First-principles data

formula  symmetry  case  theory  remark  result
Rh1 Ru1 Zn1 Zr1  No. 216  -  rSCAN  -  density of states within about 0.2 eV of the Fermi level 0.651 states/eV per atom; mean Fermi velocity 4.485 10⁵ m/s
Al2 Ir1 Rh1  No. 67  -  LDA (VWN)  -  density of states within about 0.2 eV of the Fermi level 0.499 states/eV per atom
Cu3InC  Pm-3m  -  vdW-DF3-opt2  -  density of states within about 0.2 eV of the Fermi level 0.323 states/eV per atom
Cu4 Mg1 Ti1  No. 65  on the lattice of MgTiAu4  r2SCAN meta-GGA  -  density of states within about 0.2 eV of the Fermi level 0.527 states/eV per atom
NbSiAs  P4/nmm  -  PBEsol+SOC  -  density of states within about 0.2 eV of the Fermi level 0.203 states/eV per atom
Ga1 La1 Si2  No. 164  -  GGA-PBEsol  -  density of states within about 0.2 eV of the Fermi level 0.423 states/eV per atom
YNi2B2C  I4/mmm  +2.4% biaxial strain in the (100) plane, other dimensions held  HSE06 hybrid DFT  -  density of states within about 0.2 eV of the Fermi level 0.434 states/eV per atom
Al1 Pt1 Sn1  No. 216  -  GGA-PBEsol  -  density of states within about 0.2 eV of the Fermi level 0.353 states/eV per atom; mean Fermi velocity 9.506 10⁵ m/s; shear modulus (Hill average) 35.97 GPa; Young's modulus (Hill average) 98.55 GPa; elastic constant C11 169.2 GPa; elastic constant C12 104.6 GPa
Cu1 In3 Sr1  No. 107  -  GGA-PBEsol  -  density of states within about 0.2 eV of the Fermi level 0.374 states/eV per atom; shear modulus (Hill average) 26.30 GPa; Young's modulus (Hill average) 67.92 GPa; elastic constant C11 89.34 GPa; elastic constant C12 24.66 GPa; elastic constant C13 44.98 GPa
Si2 Sr1 Y1 Zn2  No. 164  -  r2SCAN meta-GGA  -  density of states within about 0.2 eV of the Fermi level 0.395 states/eV per atom; Drude plasma energy (mean over directions) 2.772 eV; Drude plasma energy (in the basal plane) 3.325 eV; Drude plasma energy (along c) 0.972 eV; resistivity times mean free path, ρλ (mean over directions) 28.40 10⁻¹⁶ Ω m²; resistivity times mean free path, ρλ (in the basal plane) 20.29 10⁻¹⁶ Ω m²
C1 Mo1 N1 Ti3  No. 38  -  GGA-PBEsol  -  density of states within about 0.2 eV of the Fermi level 0.558 states/eV per atom
Ag1 Pt5  No. 123  -  DFT-LDA  doubtful  density of states within about 0.2 eV of the Fermi level 1.463 states/eV per atom
AuAsTe4  C2/m  -  r2SCAN meta-GGA  -  density of states within about 0.2 eV of the Fermi level 0.485 states/eV per atom
Ba2GaAl  R3m  +3% biaxial strain in the (0001) plane  GGA-PBEsol  -  density of states within about 0.2 eV of the Fermi level 0.749 states/eV per atom; energy relative to the unstrained cell 13.94 meV/atom; mean in-plane stress, positive in tension 1.818 GPa
N3 Ti2 Y1  No. 164  -  r2SCAN meta-GGA  -  density of states within about 0.2 eV of the Fermi level 0.338 states/eV per atom
CuNb2Sb3  P-4m2  -  MN12-SX  -  density of states within about 0.2 eV of the Fermi level 0.385 states/eV per atom